Calculated properties

Formula & Space group & Case & Method & Remark & Empty surface states below conduction bottom [eV] & Tensile surface stress averaged over directions [N/m] \\
\hline
Th2S3-type Ti₂O₃ & - & (001) facet, TiO-terminated, with O beneath & r2SCAN+U & - & 0.34 & -0.2 \\
BaLa₂PtO₅ & #127 & (100) facet, La-terminated, with 2 O beneath & DFT-r2SCAN & - & 0.64 & 0.3 \\
Ba₂H₃Br & #164 & (0001) facet, terminated by half a layer of Br, with Ba beneath & DFT-r2SCAN & - & 0.12 & -0.2 \\
Co(BF₄)F & #15 & (100) facet, F-terminated, with F and CoBF beneath & r2SCAN+U & - & 0.25 & 0.3 \\
Sr4BiPO & I4mm & (110) surface, ending in half a plane of Sr over Sr2BiPO & r2SCAN+rVV10 & - & 0.24 & 0.5 \\
kyanite (Al2SiO5) & P-1 & (010) surface, ending in Al2O4 over AlSi2O4 & DFT-r2SCAN & - & 0.80 & -2.6 \\
BaNi₂V₂O₈ & #148 & (0001) facet, terminated by half a layer of Ba, with O beneath & r2SCAN+U & - & 0.15 & 0.1 \\
WO₃ & #113 & (001) facet, terminated by half a layer of O, with W beneath & DFT-r2SCAN & - & 0.42 & 3.4 \\
monoclinic CuF2 & P21/c & (11-1) surface, ending in F over F and 2 Cu & DFT-r2SCAN & - & 0.37 & 1.3 \\
monoclinic Cu₂SiS₃ & - & (010) facet, S-terminated, with CuSiS beneath & DFT-r2SCAN & - & 0.63 & 0.9 \\
C₁₀H₁₂Br₄N₂Pb & #12 & (111) facet, Br-terminated, with Br and 2 H beneath & r2SCAN+rVV10 & - & 0.13 & 0.1 \\
KNiPO₄·H₂O & #31 & (110) facet, H-terminated, with O and O beneath & r2SCAN+U & - & 0.82 & 0.1 \\
ZrSnS₃ & #62 & (101) facet, Sn-terminated, with S and S beneath & r2SCAN+rVV10 & - & 0.14 & 0.1 \\
Fe₂B₂O₅ & #2 & (011̄) facet, O-terminated, with Fe beneath & r2SCAN+U & - & 0.42 & 2.3 \\
LaP₅ & #11 & (010) facet, P-terminated, with half a layer of P, half a layer of P, P and La₂P₂ beneath & DFT-r2SCAN & - & 0.10 & 2.0 \\
Y₃GaO₆ & #36 & (110) facet, O-terminated, with Y beneath & DFT-r2SCAN & - & 0.37 & 0.2 \\
Ca₃SiO & #74 & (121) facet, terminated by 2 Ca, with Ca beneath & DFT-r2SCAN & The ionisation energy lies outside the usual range, so it may be wrong & 0.15 & 0.8 \\
La₂O₂(CN₂) & #164 & (0001) facet, O-terminated, with La beneath & DFT-r2SCAN & - & 0.13 & 3.7 \\
MnSb₂Te₄ & #12 & (010) facet, MnSb₂Te₄-terminated, with MnSb₂Te₄ beneath & r2SCAN+rVV10 & - & 0.14 & 0.4 \\
antifluorite Rb₂O & - & (111) facet, Rb-terminated, with O beneath & r2SCAN+rVV10 & The ionisation energy lies outside the usual range, so it may be wrong & 0.92 & 1.1 \\
Mg₂NiTa₂O₈ & #15 & (100) facet, terminated by half a layer of Ni, with O beneath & r2SCAN+U & - & 1.02 & -2.3 \\
BaCu2S2 & I4/mmm & (001) surface, ending in half a plane of Ba over S & DFT-r2SCAN & The ionisation energy lies outside the usual range, so it may be wrong & 0.37 & -0.4 \\
AgTiF₆ & #2 & (001) facet, terminated by half a layer of Ag, with 2 F beneath & DFT-r2SCAN & - & 0.14 & -0.9 \\
K₂CuCl₄·2H₂O & #136 & (110) facet, terminated by half a layer of K, with Cl beneath & DFT-r2SCAN & - & 0.16 & -0.2 \\
Rb2Pb4O7 & P-1 & (001) surface, ending in 2 O over Pb2O & DFT-r2SCAN & - & 0.35 & 1.4 \\
HoFeO₃ perovskite & - & (001) facet, O-terminated, with 2 O and Ho beneath & r2SCAN+U & 4f levels left out & 0.18 & 4.6 \\
BaMnP₂O₇ & #14 & (001) facet, O-terminated, with Ba beneath & r2SCAN+U & - & 0.21 & 0.7 \\
SrCaCu(PO4)2 & P-1 & (001) surface, ending in Sr over 2 O & DFT-r2SCAN & - & 0.20 & -0.4 \\
Ba2SrBN3 & P4/mmm & (100) surface, ending in half a plane of Ba2N over SrBN2 & DFT-r2SCAN & The ionisation energy lies outside the usual range, so it may be wrong & 0.60 & 0.6 \\
chalcopyrite-type BeSiP₂ & - & (110) facet, BeSiP₂-terminated, with BeSiP₂ beneath & DFT-r2SCAN & - & 0.62 & 0.7 \\
Au₃F₈ & #14 & (101̄) facet, F-terminated, with AuF₂ beneath & r2SCAN+rVV10 & - & 0.62 & 0.4 \\
BaGd₂PdO₅ & #127 & (101) facet, Gd-terminated, with 2 O beneath & DFT-r2SCAN & - & 1.39 & 0.5 \\